DFT results

Ti4MoIr3 (space group I4/mmm); PBEsol; lowest optical phonon at the zone centre (negative if imaginary) 100.8 cm⁻¹
Ba2PtAl (space group R3m); WC (remark: doubtful: it relaxed to a cell whose proportions differ from the given one's by over 8%); lowest optical phonon at the zone centre (negative if imaginary) 54.26 cm⁻¹
RhClI2 (space group C2/m); PET-MAD-S 1.6+D3(BJ) (machine-learned potential); lowest optical phonon at the zone centre (negative if imaginary) 56.56 cm⁻¹
BaRuV2O8 (space group P-3m1); MACE-MPA-0 (machine-learned potential); lowest optical phonon at the zone centre (negative if imaginary) 12.39 cm⁻¹
KAs2 (space group C2/m); PBEsol; lowest optical phonon at the zone centre (negative if imaginary) 38.37 cm⁻¹
Sn4BiTe5 (space group I4/m); PBEsol; lowest optical phonon at the zone centre (negative if imaginary) 31.28 cm⁻¹
NaAgCdSe2 (space group P3m1); PBEsol; lowest optical phonon at the zone centre (negative if imaginary) 37.12 cm⁻¹
Ti4InBiN2 (space group P-6m2); PET-OMAD-S (machine-learned potential); lowest optical phonon at the zone centre (negative if imaginary) 59.54 cm⁻¹